We ran r2SCAN on InNaO$_{2}$ (R$\bar{3}$m) and found that its formation energy from the elements is -1.9 eV per atom. When the (210) surface of PRhZr (Pnma) is calculated with PET-MAD, on a structure that it relaxed and DFT didn't, the C adsorption energy from a machine-learned potential (structure relaxed with the same potential) is 2.43 eV, the MLIP adsorption energy of CH$_{3}$ (MLIP-relaxed structure) is 0.43 eV and the difference in adsorption energies (C minus CH$_{3}$) from geometry optimisation with a machine-learned force field is 2.00 eV. We ran PBEsol against the same mixture on N$_{5}$Ta$_{4}$ (I4/m) (compare: mixture) and found that its formation energy with respect to competing phases (PBEsol) is -4 meV per atom. We ran r2SCAN on EuFSi$_{2}$ (R$\bar{3}$m) (remark: the magnetic order is undecided) and found that its net spin moment is 1.7 μB/atom. We ran PBE electron-phonon scattering with PBE bands corrected to HSE06, in an energy-diffusion equation on 12 um 3C-BP with 2E15/cm3 doping and found that its drift velocity of electrons at the breakdown electric field is 1.34 10⁷ cm/s. When Hf$_{2}$W$_{6}$Y (P$\bar{3}$m1) is calculated with PBE, the mass density is 15.07 g/cc, the energy above the convex hull of competing phases is 62 meV per atom, the cohesion energy is 7.53 eV per atom and the DOS at the Fermi level is 0.69 per eV per atom. When Os$_{3}$Pt/Os(0001) at 400 °C and 100 Pa is calculated with VASP (RPBE) (remark: counted from water less hydrogen), the energy of O(ads) is -0.07 eV. We ran PBEsol on ⅔ H + ⅓ I on Si(111) at −1.75% strain and found that its E$_{grafting}$ is -0.270 eV per site. We ran r2SCAN on HfO2: the (−111) surface of monoclinic HfO2 with 2 F, 2 N, 1 O and 1 H added, structure cf2b8e and found that its ΔE vs. initial structure is -1.05 eV. We ran r2SCAN+rVV10 on LaAuSb (P63/mmc) and found that its net spin moment is 0.0 μB/atom. We ran r2SCAN on CuNiSi (Pnma) and found that its mass density is 7.46 g/cc, its cohesion energy is 4.64 eV per atom and its DOS at the Fermi level is 0.42 per eV per atom. We ran r2SCAN on ClFGd$_{2}$O$_{2}$ (Amm2) and found that its net spin moment is 0.0 μB/atom. When Cl$_{5}$Pb$_{2}$Rb (I4/mcm) is calculated with r2SCAN+rVV10, the computed E$_{g}$ is 4.1 eV. As measured, Cl5Pb2Rb (monoclinic, P21/c) has a band gap of 4.83 eV. We ran r2SCAN on KVO$_{3}$·H$_{2}$O (P2$_{1}$/m) and found that its mass density is 2.52 g/cc and its cohesion energy is 4.64 eV per atom. When LaPt3 (Pm-3m) is calculated with r2SCAN, the net spin moment is 0.0 μB/atom. We ran our DFT code (PBE) on Pt$_{3}$Rh/Ir(111) at 250 °C and 10000 Pa (remark: counted from water less hydrogen) and found that its energy of O(ads) is 1.45 eV. We ran r2SCAN on RaPdP (P-6m2) and found that its volume per atom is 26 A^3/atom. We ran HSE06, with the vacuum from r2SCAN+rVV10 on the (001) surface of InORb (C2/m) and found that its ionization energy (HSE06) is 2.08 eV and its HSE06 electron affinity is 0.91 eV. We ran r2SCAN on CsPd$_{4}$Sr (F$\bar{4}$3m) and found that its mass density is 8.46 g/cc, its cohesion energy is 3.42 eV per atom and its DOS at the Fermi level is 0.513 per eV per atom. When GeMgO$_{6}$Te (P$\bar{3}$1c) is calculated with r2SCAN+rVV10, the K$_{0}$ is 144 GPa. We ran CCSD(T) embedded in MP2 and periodic PBE-D3 on the C$_{2}$H$_{4}$···Ca adsorption complex with Ca embedded in MgO(001) at −1% substrate strain and found that its E$_{bind}$ is 0.326 eV. We ran PBEsol on CaN$_{2}$Si (P2$_{1}$2$_{1}$2$_{1}$) and found that its mass density is 3.38 g/cc. We ran HSE06+D3 on ordered CuAlSe$_{0.5}$S$_{1.5}$ (Pm) and found that its computed E$_{g}$ is 2.5 eV. We ran r2SCAN on PbHg2F6 (Immm) and found that its net spin moment is 0.0 μB/atom.